Calculations on cleavage through a sheet of Se on Si sites in the (001) plane of MoSi2 in I4/mmm, No. 139 (C11b structure, Se sheet of 2.44 nm⁻² or 1 per 4 primitive surface cells, uncharged cell, fracture plane between atomic layers spaced 1.33 Å, Si outermost on each face) with RPBE on rescaled r2SCAN geometries (remark: not checked against measurements) yield a W_sep(with Se) − W_sep(pure) per Se atom for rigid cleavage of -2.57 eV, a rigid-block cohesive strength estimated at the separation of maximum traction in r2SCAN of 26.9 GPa and a peak traction change Δσ_max/σ_max,0 relative to the pure crystal (estimated at the r²SCAN peak opening) of -16.3 %.